Calculated properties

Task: estimate the r2SCAN with independent particles and HSE06's gap, at long wavelengths result for Sr2Sn in Pnma.
Answer: independent-particle birefringence Δn in the long-wavelength limit 0.061 and zero-frequency IPA refractive index n(0) 3.79

Task: estimate the r2SCAN with independent particles and HSE06's gap, at long wavelengths result for Ba2Sc2O5 in Ima2.
Answer: independent-particle birefringence Δn in the long-wavelength limit 0.021 and zero-frequency IPA refractive index n(0) 1.94

Q: What does r2SCAN+U with independent particles and r2SCAN+U's gap, at long wavelengths give for CaMnSnO4 in Pnma?
A: The independent-particle birefringence Δn in the long-wavelength limit is 0.076 and the zero-frequency IPA refractive index n(0) is 2.07.

Q: What does r2SCAN+rVV10 with independent particles and HSE06's gap, at long wavelengths give for Rb2AgRhCl6 in P-3m1?
A: The independent-particle birefringence Δn in the long-wavelength limit is 0.028 and the zero-frequency IPA refractive index n(0) is 1.86.

Task: estimate the r2SCAN with independent particles and HSE06's gap, at long wavelengths result for Sb4Se3S3 in Pmc21.
Answer: independent-particle birefringence Δn in the long-wavelength limit 0.609 and zero-frequency IPA refractive index n(0) 3.94

Q: What does r2SCAN+rVV10 with independent particles and HSE06's gap, at long wavelengths give for InSiS3 in P1?
A: The independent-particle birefringence Δn in the long-wavelength limit is 0.059 and the zero-frequency IPA refractive index n(0) is 2.41.

Task: estimate the r2SCAN with independent particles and HSE06's gap, at long wavelengths result for MgZn3S4 in P-43m.
Answer: independent-particle birefringence Δn in the long-wavelength limit 0.000 and zero-frequency IPA refractive index n(0) 2.20

Task: estimate the r2SCAN+U with independent particles and r2SCAN+U's gap, at long wavelengths result for ScVO3 in Ibca.
Answer: independent-particle birefringence Δn in the long-wavelength limit 0.086 and zero-frequency IPA refractive index n(0) 2.25

Task: estimate the r2SCAN+rVV10 with independent particles and HSE06's gap, at long wavelengths result for Cu2Al2Te3Se in C2.
Answer: independent-particle birefringence Δn in the long-wavelength limit 0.015 and zero-frequency IPA refractive index n(0) 2.77

Task: estimate the r2SCAN with independent particles and HSE06's gap, at long wavelengths result for Ga4Al2O9 in P-3c1.
Answer: independent-particle birefringence Δn in the long-wavelength limit 0.024 and zero-frequency IPA refractive index n(0) 1.85

Task: estimate the r2SCAN with independent particles and HSE06's gap, at long wavelengths result for Sc2WO6 in P42/mnm.
Answer: independent-particle birefringence Δn in the long-wavelength limit 0.087 and zero-frequency IPA refractive index n(0) 2.20

Q: What does r2SCAN+U with independent particles and r2SCAN+U's gap, at long wavelengths give for cubic ZrV2O7 in Pa-3?
A: The independent-particle birefringence Δn in the long-wavelength limit is 0.000 and the zero-frequency IPA refractive index n(0) is 2.06.